First-principles data

Formula & Symmetry & System & Method & Remark & Defect formation energy [eV] \\
\hline
Fr$_{3}$TeSe & P-6 & neutral Se vacancy, supercell size: 30 atoms, reference: pure elements & hybrid DFT (HSE06) & doubtful: it includes the strain energy of another functional's geometry & 1.04 \\
BiPtCa$_{4}$O & I4mm & neutral Ca on the Bi site, supercell size: 35 atoms, reference: pure elements & BEEF-vdW & doubtful: it includes the strain energy of another functional's geometry & 4.40 \\
Sc4SeS3 & P63/mmc & neutral S vacancy (site 2 of 2), 48-atom cell, from the pure elements & SevenNet-l3i5 (machine-learned potential) & - & 4.03 \\
Ga$_{3}$InTeSe$_{3}$ & P1 & neutral Ga vacancy (site 5 of 6), supercell size: 32 atoms, reference: pure elements & PET-MAD-S 1.6 (machine-learned potential) & doubtful: it includes the strain energy of another functional's geometry & 2.22 \\
VCa$_{2}$O$_{3}$ & Immm & neutral vanadium on the Ca site, supercell size: 36 atoms, reference: pure elements & DFT-PBEsol & - & 3.00 \\
Cu2ZnSnS4 & P-42m & neutral Sn vacancy, 32-atom cell, from the pure elements & BLYP & - & 3.02 \\
Sn$_{2}$CuPd$_{5}$ & Pbam & neutral Cu vacancy, supercell size: 32 atoms, reference: pure elements & DFT (r2SCAN) & - & 0.58 \\
Ga$_{6}$ZnMg & P4/mmm & neutral H interstitial, supercell size: 32 atoms, reference: pure elements & AM05 & doubtful: it includes the strain energy of another functional's geometry & 0.61 \\